DFT results

We ran transition-state theory on r²SCAN+rVV10 on the reaction Ta-O + CH3OH → Ta-OCH3 + H-O of one molecule with one Ta-O bond in non-crystalline Ta2O5 (one representative site, d(Ta–O) = 1.84 Å, ∠Ta–O–Ta = 145°, attacked Ta bound to 6 O, leaving O to 2 Ta) (remark: not checked against measurements; a learned potential made the glass; other bonds change too; the search is unsure in glasses with a metal; rough, as the saddle's unstable mode wasn't resolved; the attacked bond doesn't fully break; includes a lasting rearrangement of the glass; a higher saddle may lie on the way; the search may have missed a lower form; no tunnelling or back reaction) and found that its log10 of the rate per bond in s⁻¹ (in equilibrium with the gas at 1 bar, 400 °C) is -11.4 and its log10 of the rate per bond in s⁻¹ (in equilibrium with the gas at 1 bar, 900 °C) is -5.4.
We ran HSE06 on Mn on Ga's site next to O on N's site in wurtzite GaN [P63mc] (charge 0, spin 5/2, about Cs symmetry, nucleus: Ga with 4 N at 1.90 to 1.96 Å, 3.19 Å from the atom with the most spin, mean of 2 alike) (remark: the isotropic part lacks core polarization) and found that its isotropic ⁶⁹Ga hyperfine coupling a is 9.46 MHz and its axial ⁶⁹Ga hyperfine coupling b (A∥ = a + 2b) is 0.63 MHz.
When nitrogen trapped by the silicon vacancy in CoSi [P213] (N neighboring 3 Co, incl. Si vacancy formation, μ_N from N2(g), μ_Si from pure Si) is calculated with RPBE on rescaled r²SCAN geometries (remark: not checked against measurements), the solution energy (without zero-point energy) is 3.97 eV and the solution energy (with zero-point energy from r2SCAN) is 3.99 eV.
When the band of the antisymmetric Si-C stretch of CH3 bonded to Si (mixed with the rock of CH3 bonded to Si; skeletal bend at Si bonded to two C, N and O; one mode per cell) at the reacting site after the step O-H* + SiMe3(NMe2) → O-SiMe2(NMe2)* + CH4 on SiO2 (amorphous, surface OH: 4.1 nm⁻²) (cell area 1.5 nm²) is calculated with r²SCAN+rVV10 (remark: one small patch, and a learned potential made the glass; noisy force constants; the product may have lower forms), the share of the named motion in the band is 42 %.